Calculated properties

DFT-r2SCAN run on Y3Mg3Ir2Pt (P-62m), (10-10) facet, top layer Y, then Ir finished: vacuum work function = 3.0 eV
DFT-r2SCAN run on NiPt2Ag (R-3m), (0001) facet, top layer Ag, then Pt finished: vacuum work function = 4.7 eV
DFT-r2SCAN run on Y3Ir2 (I4/mcm), (001) surface, ending in half a plane of YIr over 4 Y finished: vacuum work function = 3.0 eV
r2SCAN+rVV10 run on Gd6FeBi2 (P-62m), (11-20) surface, ending in 2 Gd over FeBi2 finished: vacuum work function = 3.1 eV
DFT-r2SCAN run on CaHf2Rh3 (P4/mmm), (100) facet, top layer half a plane of CaHf2, then 3 Rh finished: vacuum work function = 2.7 eV
DFT-r2SCAN run on Ti3B4 (Immm), (001) facet, top layer Ti, then B finished: vacuum work function = 3.7 eV
r2SCAN+rVV10 run on Ag2GaSbTe4 (Fmm2), (112) facet, top layer 2 Te, then GaTe finished: vacuum work function = 4.6 eV
DFT-r2SCAN run on Ti4InGaN2 (P-6m2), (0001) surface, ending in Ti over N, Ti and Ga finished: vacuum work function = 4.8 eV
DFT-r2SCAN run on La2Ni2In (P4/mbm), (110) facet, top layer half a plane of La, then 2 In finished: vacuum work function = 3.4 eV
DFT-r2SCAN run on SrRhPt (Imma), (101) facet, top layer Sr, then RhPt2 finished: vacuum work function = 1.8 eV
DFT-r2SCAN run on ZrRhGa (P-62m), (11-20) facet, top layer half a plane of Ga, then 2 Ga finished: vacuum work function = 4.4 eV
DFT-r2SCAN run on B2 CaPd, (100) facet, top layer half a plane of Pd, then Ca finished: vacuum work function = 4.0 eV
DFT-r2SCAN run on NbAu2 (P6/mmm), (0001) facet, top layer 2 Au, then Nb finished: vacuum work function = 5.2 eV
DFT-r2SCAN run on Sr5Sn3 (I4/mcm), (001) facet, top layer 2 Sr, then SrSn2 finished: vacuum work function = 2.9 eV
DFT-r2SCAN run on Fe2NiPd (P4/mmm), (100) facet, top layer FePd, then FeNi finished: vacuum work function = 4.5 eV
DFT-r2SCAN run on LaRu2Al2B (P4/mmm), (101) facet, top layer half a plane of RuB, then Al finished: vacuum work function = 4.1 eV
DFT-r2SCAN run on Fe2Ga3 (P-3m1), (10-10) surface, ending in half a plane of Ga over FeGa finished: vacuum work function = 4.3 eV
DFT-r2SCAN run on Co2Sn3Te3 (R-3), (01-12) facet, top layer half a plane of Sn, then Te finished: vacuum work function = 4.5 eV
DFT-r2SCAN run on α-LaC2, (101) facet, top layer half a plane of La, then C finished: vacuum work function = 1.7 eV
DFT-r2SCAN run on HfZrMnRh (P4mm), (100) facet, top layer half a plane of HfZr, then MnRh finished: vacuum work function = 3.4 eV
DFT-r2SCAN run on Ba2YbReO6 (Fm-3m), (111) facet, top layer BaO3, then Re finished: vacuum work function = 2.3 eV
r2SCAN+rVV10 run on BaPdSb2 (Cmcm), (131) surface, ending in Pd over Sb finished: vacuum work function = 3.8 eV
r2SCAN+rVV10 run on La3TiSb5 (P6_3/mcm), (0001) facet, top layer TiSb2, then La3Sb3 finished: vacuum work function = 4.0 eV
DFT-r2SCAN run on NpBe13 (Fm-3c), (100) surface, ending in 2 Be over 2 Be and 5 Be finished: vacuum work function = 5.0 eV